{"compound": "tetragonal intermetallic NbPtAuZn", "space_group": "P4mm", "method": "r2SCAN", "intraband plasma frequency [eV]": 5.41, "Fermi-surface rms average of vF [×10⁵ m/s]": 6.05, "ρ·λ [×10⁻¹⁶ Ω m²]": 10.8, "lowest Drude plasma frequency [eV]": 4.04, "maximum plasma frequency [eV]": 5.98, "resistivity–mean free path product along the best axis [×10⁻¹⁶ Ω m²]": 9.32}
{"compound": "orthorhombic intermetallic Hf₃Ni₂Cu", "space_group": "Cmmm", "method": "r2SCAN", "intraband plasma frequency [eV]": 4.79, "Fermi-surface rms average of vF [×10⁵ m/s]": 3.99, "ρ·λ [×10⁻¹⁶ Ω m²]": 8.93, "lowest Drude plasma frequency [eV]": 4.52, "maximum plasma frequency [eV]": 5.25, "resistivity–mean free path product along the best axis [×10⁻¹⁶ Ω m²]": 7.46}
{"compound": "V4C", "space_group": "I41/amd", "method": "r2SCAN", "intraband plasma frequency [eV]": 2.31, "Fermi-surface rms average of vF [×10⁵ m/s]": 2.21, "ρ·λ [×10⁻¹⁶ Ω m²]": 21.7, "lowest Drude plasma frequency [eV]": 1.77, "maximum plasma frequency [eV]": 2.54, "resistivity–mean free path product along the best axis [×10⁻¹⁶ Ω m²]": 18.2}
{"compound": "cubic yttrium silicide (Y₄Si₃)", "space_group": "I-43d", "method": "r2SCAN", "intraband plasma frequency [eV]": 0.65, "Fermi-surface rms average of vF [×10⁵ m/s]": 2.71, "ρ·λ [×10⁻¹⁶ Ω m²]": 419}
{"compound": "orthorhombic intermetallic Hf₂Ir₂Al", "space_group": "Immm", "method": "r2SCAN", "intraband plasma frequency [eV]": 4.38, "Fermi-surface rms average of vF [×10⁵ m/s]": 4.67, "ρ·λ [×10⁻¹⁶ Ω m²]": 13.6, "lowest Drude plasma frequency [eV]": 3.13, "maximum plasma frequency [eV]": 5.65, "resistivity–mean free path product along the best axis [×10⁻¹⁶ Ω m²]": 8.83}
{"compound": "Sc4FeCu", "space_group": "P4/mmm", "method": "r2SCAN", "intraband plasma frequency [eV]": 2.92, "Fermi-surface rms average of vF [×10⁵ m/s]": 2.75, "ρ·λ [×10⁻¹⁶ Ω m²]": 17.6, "lowest Drude plasma frequency [eV]": 1.40, "maximum plasma frequency [eV]": 3.44, "resistivity–mean free path product along the best axis [×10⁻¹⁶ Ω m²]": 13.2}
{"compound": "orthorhombic As2 Sn1 Te4", "space_group": "Cmcm", "method": "r2SCAN+rVV10", "intraband plasma frequency [eV]": 0.40, "Fermi-surface rms average of vF [×10⁵ m/s]": 3.31, "lowest Drude plasma frequency [eV]": 0.26, "maximum plasma frequency [eV]": 0.47, "resistivity–mean free path product along the best axis [×10⁻¹⁶ Ω m²]": 833}
{"compound": "tetragonal intermetallic In₂SnBi", "space_group": "P4/mmm", "method": "r2SCAN+rVV10", "intraband plasma frequency [eV]": 8.16, "Fermi-surface rms average of vF [×10⁵ m/s]": 11.9, "ρ·λ [×10⁻¹⁶ Ω m²]": 9.39, "lowest Drude plasma frequency [eV]": 8.10, "maximum plasma frequency [eV]": 8.19, "resistivity–mean free path product along the best axis [×10⁻¹⁶ Ω m²]": 9.28}
{"compound": "tetragonal intermetallic TiRhPtGa", "space_group": "I-4m2", "method": "r2SCAN", "intraband plasma frequency [eV]": 2.60, "Fermi-surface rms average of vF [×10⁵ m/s]": 4.60, "ρ·λ [×10⁻¹⁶ Ω m²]": 37.8, "lowest Drude plasma frequency [eV]": 1.87, "maximum plasma frequency [eV]": 3.65, "resistivity–mean free path product along the best axis [×10⁻¹⁶ Ω m²]": 21.3}
{"compound": "tetragonal lanthanum rhodium gallium arsenide (La₂Rh₄GaAs₃)", "space_group": "P-4m2", "method": "r2SCAN", "intraband plasma frequency [eV]": 3.12, "Fermi-surface rms average of vF [×10⁵ m/s]": 3.33, "ρ·λ [×10⁻¹⁶ Ω m²]": 18.2, "lowest Drude plasma frequency [eV]": 1.55, "maximum plasma frequency [eV]": 3.66, "resistivity–mean free path product along the best axis [×10⁻¹⁶ Ω m²]": 13.3}
{"compound": "trigonal nickel silicide (Ni₂₅Si₉)", "space_group": "P-3", "method": "r2SCAN", "intraband plasma frequency [eV]": 2.32, "Fermi-surface rms average of vF [×10⁵ m/s]": 1.99, "ρ·λ [×10⁻¹⁶ Ω m²]": 19.6, "lowest Drude plasma frequency [eV]": 2.00, "maximum plasma frequency [eV]": 2.47, "resistivity–mean free path product along the best axis [×10⁻¹⁶ Ω m²]": 17.7}
{"compound": "tetragonal calcium palladium platinum phosphide (Ca₂Pd₂Pt₄P)", "space_group": "I4/mmm", "method": "r2SCAN", "intraband plasma frequency [eV]": 3.10, "Fermi-surface rms average of vF [×10⁵ m/s]": 3.53, "ρ·λ [×10⁻¹⁶ Ω m²]": 21.1, "lowest Drude plasma frequency [eV]": 2.98, "maximum plasma frequency [eV]": 3.16, "resistivity–mean free path product along the best axis [×10⁻¹⁶ Ω m²]": 20.0}
{"compound": "rhombohedral intermetallic SrAl", "space_group": "R-3m", "method": "r2SCAN+rVV10", "intraband plasma frequency [eV]": 2.20, "Fermi-surface rms average of vF [×10⁵ m/s]": 4.08, "ρ·λ [×10⁻¹⁶ Ω m²]": 44.8, "lowest Drude plasma frequency [eV]": 1.49, "maximum plasma frequency [eV]": 2.48, "resistivity–mean free path product along the best axis [×10⁻¹⁶ Ω m²]": 36.4}
{"compound": "orthorhombic intermetallic LaZn₅", "space_group": "Cmmm", "method": "r2SCAN", "intraband plasma frequency [eV]": 4.89, "Fermi-surface rms average of vF [×10⁵ m/s]": 6.67, "ρ·λ [×10⁻¹⁶ Ω m²]": 14.7, "lowest Drude plasma frequency [eV]": 4.54, "maximum plasma frequency [eV]": 5.47, "resistivity–mean free path product along the best axis [×10⁻¹⁶ Ω m²]": 12.3}
{"compound": "tetragonal intermetallic Sr₂Pt₄AgZn₃", "space_group": "P-4m2", "method": "r2SCAN", "intraband plasma frequency [eV]": 3.75, "Fermi-surface rms average of vF [×10⁵ m/s]": 7.53, "ρ·λ [×10⁻¹⁶ Ω m²]": 27.4, "lowest Drude plasma frequency [eV]": 3.43, "maximum plasma frequency [eV]": 3.90, "resistivity–mean free path product along the best axis [×10⁻¹⁶ Ω m²]": 25.9}
{"compound": "monoclinic rubidium selenide (RbSe₆)", "space_group": "C2/c", "method": "r2SCAN+rVV10", "intraband plasma frequency [eV]": 4.24, "Fermi-surface rms average of vF [×10⁵ m/s]": 12.7, "ρ·λ [×10⁻¹⁶ Ω m²]": 34.7, "lowest Drude plasma frequency [eV]": 0.13, "maximum plasma frequency [eV]": 7.33, "resistivity–mean free path product along the best axis [×10⁻¹⁶ Ω m²]": 11.6}
{"compound": "tetragonal scandium titanium cobalt boride (Sc₂TiCo₅B₂)", "space_group": "P4/mbm", "method": "r2SCAN", "intraband plasma frequency [eV]": 2.45, "Fermi-surface rms average of vF [×10⁵ m/s]": 3.36, "ρ·λ [×10⁻¹⁶ Ω m²]": 30.7, "lowest Drude plasma frequency [eV]": 1.10, "maximum plasma frequency [eV]": 3.95, "resistivity–mean free path product along the best axis [×10⁻¹⁶ Ω m²]": 12.6}
{"compound": "TiNb4Tc5", "space_group": "P4/mmm", "method": "r2SCAN", "intraband plasma frequency [eV]": 5.54, "Fermi-surface rms average of vF [×10⁵ m/s]": 7.82, "ρ·λ [×10⁻¹⁶ Ω m²]": 13.1, "lowest Drude plasma frequency [eV]": 5.07, "maximum plasma frequency [eV]": 5.76, "resistivity–mean free path product along the best axis [×10⁻¹⁶ Ω m²]": 12.3}
{"compound": "orthorhombic intermetallic Ca₃InAl", "space_group": "Cmcm", "method": "r2SCAN", "intraband plasma frequency [eV]": 4.58, "Fermi-surface rms average of vF [×10⁵ m/s]": 7.16, "ρ·λ [×10⁻¹⁶ Ω m²]": 18.3, "lowest Drude plasma frequency [eV]": 4.57, "maximum plasma frequency [eV]": 4.59, "resistivity–mean free path product along the best axis [×10⁻¹⁶ Ω m²]": 17.2}
{"compound": "RhInGe", "space_group": "P-62m", "method": "r2SCAN", "intraband plasma frequency [eV]": 4.00, "Fermi-surface rms average of vF [×10⁵ m/s]": 5.23, "ρ·λ [×10⁻¹⁶ Ω m²]": 16.9, "lowest Drude plasma frequency [eV]": 3.84, "maximum plasma frequency [eV]": 4.30, "resistivity–mean free path product along the best axis [×10⁻¹⁶ Ω m²]": 13.0}
{"compound": "hexagonal intermetallic Ca₆Ir₅Al₇", "space_group": "P6₃/mcm", "method": "r2SCAN", "intraband plasma frequency [eV]": 2.13, "Fermi-surface rms average of vF [×10⁵ m/s]": 2.06, "ρ·λ [×10⁻¹⁶ Ω m²]": 25.0, "lowest Drude plasma frequency [eV]": 2.12, "maximum plasma frequency [eV]": 2.14, "resistivity–mean free path product along the best axis [×10⁻¹⁶ Ω m²]": 24.6}
{"compound": "rhombohedral titanium telluride (Ti₂Te₃)", "space_group": "R-3", "method": "r2SCAN+rVV10", "intraband plasma frequency [eV]": 1.35, "Fermi-surface rms average of vF [×10⁵ m/s]": 1.89, "ρ·λ [×10⁻¹⁶ Ω m²]": 54.7, "lowest Drude plasma frequency [eV]": 0.95, "maximum plasma frequency [eV]": 1.52, "resistivity–mean free path product along the best axis [×10⁻¹⁶ Ω m²]": 45.2}
{"compound": "Hf3Zn4Ga2", "space_group": "C2/m", "method": "r2SCAN", "intraband plasma frequency [eV]": 4.08, "Fermi-surface rms average of vF [×10⁵ m/s]": 5.57, "ρ·λ [×10⁻¹⁶ Ω m²]": 17.2, "lowest Drude plasma frequency [eV]": 3.29, "maximum plasma frequency [eV]": 5.14, "resistivity–mean free path product along the best axis [×10⁻¹⁶ Ω m²]": 12.4}
{"compound": "Sc2PtGe2", "space_group": "C2/m", "method": "r2SCAN", "intraband plasma frequency [eV]": 2.87, "Fermi-surface rms average of vF [×10⁵ m/s]": 2.96, "ρ·λ [×10⁻¹⁶ Ω m²]": 20.4, "lowest Drude plasma frequency [eV]": 2.47, "maximum plasma frequency [eV]": 3.26, "resistivity–mean free path product along the best axis [×10⁻¹⁶ Ω m²]": 15.3}